Simulation summary

We ran r²SCAN on a Zn atom (bonded to 4 O; 3.49 Å from the defect) at an O vacancy holding two H (charge 0; as two H on metals; the missing O was bonded to 2 Ga and 1 Zn; nearest metals Ga at 1.9 Å, Zn at 2.1 Å, Ga at 2.5 Å, Ga at 3.1 Å and Zn at 3.4 Å) in InGaZnO4 with an amorphous structure (remark: not checked against measurements; a learned potential made the glass; with the core hole its sign may differ) and found that its initial-state zinc 1s core-electron binding energy minus its mean value in the film without defects is 0.17 eV and its initial-state zinc 1s core-electron binding energy minus that of the same atom without the defect is 0.16 eV.
When a Zn atom (bonded to 4 O; 3.61 Å from the defect) at interstitial H (charge -1; as a hydroxyl; nearest metals Zn at 2.3 Å, Ga at 2.3 Å, Ga at 2.5 Å, Ga at 3.2 Å and Zn at 3.3 Å) in a-GaZnO (Ga:Zn = 1:1) is calculated with r²SCAN (remark: not checked against measurements; a learned potential made the glass; it may ionize in a larger cell; metals trap two of the electrons, and in HSE06 such forms are almost never as stable as charge +1; includes a lasting rearrangement of the glass; without the cell's charged background, about 0.2 eV higher per unit of positive charge; with the core hole its sign may differ), the initial-state zinc 1s core-electron binding energy minus its mean value in the film without defects is 0.08 eV and the initial-state zinc 1s core-electron binding energy minus that of the same atom without the defect is 0.21 eV.
When a Zn atom (neighbours O at 1.97, 1.99 and 1.99 Å; H at 1.63 Å; nearest metal Zn at 2.84 Å; 1.63 Å from the defect) at interstitial H (charge -1; as H on metal; nearest metals Zn at 1.6 Å, Zn at 1.7 Å, Ga at 3.1 Å, In at 3.3 Å and In at 3.3 Å) in amorphous In-Ga-Zn oxide (In:Ga:Zn = 3:1:2) is calculated with r²SCAN (remark: not checked against measurements; a learned potential made the glass; usually not the lowest form at this charge; without the cell's charged background, about 0.2 eV higher per unit of positive charge; with the core hole its sign may differ), the initial-state zinc 1s core-electron binding energy minus its mean value in the film without defects is 0.14 eV and the initial-state zinc 1s core-electron binding energy minus that of the same atom without the defect is 0.06 eV.
We ran r²SCAN on a Zn atom (bonded to 4 O; 3.53 Å from the defect) at interstitial H (charge -1; as a hydroxyl; nearest metals Zn at 2.5 Å, Zn at 2.6 Å, In at 2.7 Å, Ga at 3.0 Å and Zn at 3.0 Å) in amorphous phase of In-Ga-Zn-O with 1:3:6 cation stoichiometry (remark: not checked against measurements; a learned potential made the glass; it may ionize in a larger cell; metals trap two of the electrons, and in HSE06 such forms are almost never as stable as charge +1; includes a lasting rearrangement of the glass; without the cell's charged background, about 0.2 eV higher per unit of positive charge; with the core hole its sign may differ) and found that its initial-state zinc 1s core-electron binding energy minus its mean value in the film without defects is -0.01 eV and its initial-state zinc 1s core-electron binding energy minus that of the same atom without the defect is -0.19 eV.
We ran r²SCAN on a Zn atom (neighbours O at 2.02, 2.07, 2.08, 2.13, 2.19 and 2.33 Å; nearest metal Ga at 2.87 Å) in amorphous phase of In-Ga-Zn-O with 1:3:2 cation stoichiometry (defect-free, quenched sample 2) (remark: not checked against measurements; a learned potential made the glass) and found that its initial-state zinc 1s core-electron binding energy minus its mean value in the film without defects is -0.47 eV.
We ran r²SCAN on a Zn atom (bonded to 4 O; 3.07 Å from the defect) at interstitial H (charge -1; as a hydroxyl; nearest metals Zn at 2.5 Å, Ga at 2.8 Å, In at 2.8 Å, In at 3.0 Å and In at 3.0 Å) in amorphous phase of In-Ga-Zn-O with 2:1:1 cation stoichiometry (remark: not checked against measurements; a learned potential made the glass; it may ionize in a larger cell; metals trap two of the electrons, and in HSE06 such forms are almost never as stable as charge +1; without the cell's charged background, about 0.2 eV higher per unit of positive charge; with the core hole its sign may differ) and found that its initial-state zinc 1s core-electron binding energy minus its mean value in the film without defects is 0.13 eV and its initial-state zinc 1s core-electron binding energy minus that of the same atom without the defect is -0.06 eV.
We ran r²SCAN on a Zn atom (bonded to 4 O; 3.67 Å from the defect) at interstitial H (charge -1; as a hydroxyl; nearest metals Zn at 2.3 Å, Zn at 2.4 Å, Ga at 2.6 Å, Ga at 2.6 Å and Ga at 2.9 Å) in a-GaZnO (Ga:Zn = 1:2) (remark: not checked against measurements; a learned potential made the glass; metals trap two of the electrons, and in HSE06 such forms are almost never as stable as charge +1; without the cell's charged background, about 0.2 eV higher per unit of positive charge; with the core hole its sign may differ) and found that its initial-state zinc 1s core-electron binding energy minus its mean value in the film without defects is 0.24 eV and its initial-state zinc 1s core-electron binding energy minus that of the same atom without the defect is -0.04 eV.
We ran r²SCAN on a Zn atom (with a share of the trapped electrons; neighbours O at 1.96, 2.09 and 2.19 Å; nearest metal Ga at 2.57 Å; 1.72 Å from the defect) at an O vacancy (charge 0; the missing O was bonded to 1 In, 1 Ga and 2 Zn; nearest metals Ga at 1.6 Å, Zn at 1.7 Å, In at 2.4 Å, Zn at 2.6 Å and Zn at 3.3 Å) in amorphous phase of In-Ga-Zn-O with 1:1:4 cation stoichiometry (remark: not checked against measurements; a learned potential made the glass; with the core hole its sign may differ) and found that its initial-state zinc 1s core-electron binding energy minus its mean value in the film without defects is 0.93 eV and its initial-state zinc 1s core-electron binding energy minus that of the same atom without the defect is 0.67 eV.
We ran r²SCAN on a Zn atom (neighbours O at 1.89, 1.96, 1.99 and 2.02 Å; nearest metal In at 2.98 Å) in amorphous phase of In-Ga-Zn-O with 3:2:1 cation stoichiometry (defect-free, quenched sample 2) (remark: not checked against measurements; a learned potential made the glass) and found that its initial-state zinc 1s core-electron binding energy minus its mean value in the film without defects is -0.30 eV.
We ran r²SCAN on a Zn atom (bonded to 4 O; 3.63 Å from the defect) at an O vacancy holding two H (charge +2; as one H on metal and a hydroxyl; the missing O was bonded to 1 In and 3 Zn; nearest metals Zn at 2.0 Å, Zn at 2.0 Å, In at 2.1 Å, Zn at 2.4 Å and Zn at 3.6 Å) in amorphous phase of In-Ga-Zn-O with 1:1:2 cation stoichiometry (remark: not checked against measurements; a learned potential made the glass; without the cell's charged background, about 0.2 eV higher per unit of positive charge; with the core hole its sign may differ) and found that its initial-state zinc 1s core-electron binding energy minus its mean value in the film without defects is 0.79 eV and its initial-state zinc 1s core-electron binding energy minus that of the same atom without the defect is 0.40 eV.
We ran r²SCAN on a Zn atom (bonded to 4 O; 1.91 Å from the defect) at an O vacancy holding one H (charge +1; as H on metal; the missing O was bonded to 4 Zn; nearest metals Zn at 1.9 Å, Zn at 2.0 Å, Zn at 2.0 Å, Zn at 2.8 Å and Zn at 3.1 Å) in a-InZnO (In:Zn = 1:5) (remark: not checked against measurements; a learned potential made the glass; without the cell's charged background, about 0.2 eV higher per unit of positive charge; with the core hole its sign may differ) and found that its initial-state zinc 1s core-electron binding energy minus its mean value in the film without defects is 0.60 eV and its initial-state zinc 1s core-electron binding energy minus that of the same atom without the defect is 0.27 eV.
When a Zn atom (bonded to 4 O; 3.57 Å from the defect) at an O vacancy holding one H (charge -1; as H on metal; the missing O was bonded to 3 In; nearest metals In at 2.1 Å, In at 2.1 Å, In at 2.2 Å, Ga at 3.3 Å and In at 3.3 Å) in amorphous phase of In-Ga-Zn-O with 2:1:2 cation stoichiometry is calculated with r²SCAN (remark: not checked against measurements; a learned potential made the glass; metals trap two of the electrons, and in HSE06 such forms are almost never as stable as charge +1; without the cell's charged background, about 0.2 eV higher per unit of positive charge; with the core hole its sign may differ), the initial-state zinc 1s core-electron binding energy minus its mean value in the film without defects is 0.11 eV and the initial-state zinc 1s core-electron binding energy minus that of the same atom without the defect is 0.01 eV.
When a Zn atom (bonded to 4 O; 3.99 Å from the defect) at an O vacancy holding one H (charge +1; as H on metal; the missing O was bonded to 2 Ga and 1 Zn; nearest metals Ga at 1.7 Å, Zn at 1.8 Å, Ga at 3.0 Å, Zn at 3.5 Å and Zn at 3.5 Å) in a-GaZnO (Ga:Zn = 1:5) is calculated with r²SCAN (remark: not checked against measurements; a learned potential made the glass; includes a lasting rearrangement of the glass; without the cell's charged background, about 0.2 eV higher per unit of positive charge; with the core hole its sign may differ), the initial-state zinc 1s core-electron binding energy minus its mean value in the film without defects is -0.09 eV and the initial-state zinc 1s core-electron binding energy minus that of the same atom without the defect is 0.30 eV.
We ran r²SCAN on a Zn atom (bonded to 4 O; 2.42 Å from the defect) at interstitial H (charge -1; as a hydroxyl; nearest metals Zn at 2.4 Å, Ga at 2.5 Å, In at 2.6 Å, In at 2.7 Å and In at 2.8 Å) in amorphous phase of In-Ga-Zn-O with 5:1:3 cation stoichiometry (remark: not checked against measurements; a learned potential made the glass; metals trap two of the electrons, and in HSE06 such forms are almost never as stable as charge +1; without the cell's charged background, about 0.2 eV higher per unit of positive charge; with the core hole its sign may differ) and found that its initial-state zinc 1s core-electron binding energy minus its mean value in the film without defects is 0.40 eV and its initial-state zinc 1s core-electron binding energy minus that of the same atom without the defect is 0.50 eV.
We ran r²SCAN on a Zn atom (bonded to 4 O; 2.74 Å from the defect) at interstitial H (charge -1; as a hydroxyl; nearest metals In at 2.6 Å, In at 2.6 Å, Zn at 2.7 Å, In at 2.7 Å and Zn at 2.7 Å) in a-InZnO (In:Zn = 1:1) (remark: not checked against measurements; a learned potential made the glass; the structure isn't a minimum in HSE06; it may ionize in a larger cell; metals trap two of the electrons, and in HSE06 such forms are almost never as stable as charge +1; includes a lasting rearrangement of the glass; without the cell's charged background, about 0.2 eV higher per unit of positive charge; with the core hole its sign may differ) and found that its initial-state zinc 1s core-electron binding energy minus its mean value in the film without defects is 0.33 eV and its initial-state zinc 1s core-electron binding energy minus that of the same atom without the defect is 0.10 eV.
When a Zn atom (bonded to 4 O; 3.82 Å from the defect) at an O vacancy holding one H (charge +1; as H on metal; the missing O was bonded to 1 In, 2 Ga and 1 Zn; nearest metals Ga at 1.8 Å, Zn at 2.0 Å, Ga at 2.3 Å, In at 2.6 Å and In at 3.3 Å) in amorphous phase of In-Ga-Zn-O with 2:1:3 cation stoichiometry is calculated with r²SCAN (remark: not checked against measurements; a learned potential made the glass; without the cell's charged background, about 0.2 eV higher per unit of positive charge; with the core hole its sign may differ), the initial-state zinc 1s core-electron binding energy minus its mean value in the film without defects is 0.17 eV and the initial-state zinc 1s core-electron binding energy minus that of the same atom without the defect is -0.14 eV.
When a Zn atom (bonded to 3 O; to 4 O without the defect; 2.28 Å from the defect) at an O vacancy holding one H (charge -1; as H on metal; the missing O was bonded to 1 In and 3 Zn; nearest metals In at 1.9 Å, Zn at 1.9 Å, Zn at 2.3 Å, Zn at 2.4 Å and Zn at 3.6 Å) in amorphous In-Zn oxide (In:Zn = 1:2) is calculated with r²SCAN (remark: not checked against measurements; a learned potential made the glass; it may ionize in a larger cell; metals trap two of the electrons, and in HSE06 such forms are almost never as stable as charge +1; without the cell's charged background, about 0.2 eV higher per unit of positive charge; with the core hole its sign may differ), the initial-state zinc 1s core-electron binding energy minus its mean value in the film without defects is 0.08 eV and the initial-state zinc 1s core-electron binding energy minus that of the same atom without the defect is 0.17 eV.
We ran r²SCAN on a Zn atom (with a share of the trapped electrons; neighbours O at 2.03, 2.03 and 2.04 Å; nearest metal Ga at 2.40 Å; 2.83 Å from the defect) at interstitial H (charge -1; as a hydroxyl; nearest metals Ga at 2.4 Å, Ga at 2.6 Å, Ga at 2.6 Å, Ga at 2.8 Å and Zn at 2.8 Å) in amorphous Ga-Zn oxide (Ga:Zn = 5:1) (remark: not checked against measurements; a learned potential made the glass; it may ionize in a larger cell; metals trap two of the electrons, and in HSE06 such forms are almost never as stable as charge +1; includes a lasting rearrangement of the glass; without the cell's charged background, about 0.2 eV higher per unit of positive charge; with the core hole its sign may differ) and found that its initial-state zinc 1s core-electron binding energy minus its mean value in the film without defects is 0.36 eV and its initial-state zinc 1s core-electron binding energy minus that of the same atom without the defect is -0.19 eV.
When a Zn atom (bonded to 4 O; 3.23 Å from the defect) at an O vacancy (charge +2; the missing O was bonded to 3 In and 1 Zn; nearest metals Zn at 1.7 Å, In at 2.6 Å, In at 2.7 Å, In at 2.8 Å and Zn at 3.2 Å) in a-InZnO (In:Zn = 1:3) is calculated with r²SCAN (remark: not checked against measurements; a learned potential made the glass; includes a lasting rearrangement of the glass; without the cell's charged background, about 0.2 eV higher per unit of positive charge; with the core hole its sign may differ), the initial-state zinc 1s core-electron binding energy minus its mean value in the film without defects is 0.16 eV and the initial-state zinc 1s core-electron binding energy minus that of the same atom without the defect is 0.13 eV.
We ran r²SCAN on a Zn atom (bonded to 4 O; 2.62 Å from the defect) at interstitial H (charge -1; as a hydroxyl; nearest metals Ga at 2.4 Å, In at 2.4 Å, Zn at 2.6 Å, In at 2.8 Å and In at 3.1 Å) in amorphous phase of In-Ga-Zn-O with 10:1:1 cation stoichiometry (remark: not checked against measurements; a learned potential made the glass; metals trap two of the electrons, and in HSE06 such forms are almost never as stable as charge +1; includes a lasting rearrangement of the glass; without the cell's charged background, about 0.2 eV higher per unit of positive charge; with the core hole its sign may differ) and found that its initial-state zinc 1s core-electron binding energy minus its mean value in the film without defects is 0.26 eV and its initial-state zinc 1s core-electron binding energy minus that of the same atom without the defect is 0.23 eV.
When a Zn atom (bonded to 5 O; 3.76 Å from the defect) at an O vacancy (charge 0; the missing O was bonded to 1 In and 3 Zn; nearest metals In at 1.5 Å, Zn at 1.8 Å, Zn at 1.9 Å, Zn at 2.6 Å and Zn at 3.0 Å) in amorphous In-Ga-Zn oxide (In:Ga:Zn = 5:1:6) is calculated with r²SCAN (remark: not checked against measurements; a learned potential made the glass; with the core hole its sign may differ), the initial-state zinc 1s core-electron binding energy minus its mean value in the film without defects is 0.01 eV and the initial-state zinc 1s core-electron binding energy minus that of the same atom without the defect is 0.06 eV.